Computed values

Calculations on the gas-phase dissociative electron attachment e⁻ + ZnCl(OiPr) → ZnCl⁻ + OiPr with CCSD(T)//ωB97X-D3(BJ) (remark: not checked against measurements) yield a reaction threshold energy from thermochemistry at 0 K of 1.72 eV. With HSE06 (partly with r2SCAN force constants) + T-matrix and Boltzmann transport, we obtain for Ta substituting for Al (Ta<sub>Al</sub>) in w-aluminium nitride (charge state 0, 2 unpaired spins, defect concentration 1e20 cm⁻³, at 300 K in the relaxation time approximation) (remark: the same calculation in r2SCAN missed its lab check; leaves out scattering by the defect's spin or reorientation) a phonon frequency at 50% cumulative lattice thermal conductivity of 7.0 THz and a cutoff phonon mean free path for 50% accumulation of κ<sub>lat</sub> of 42 nm.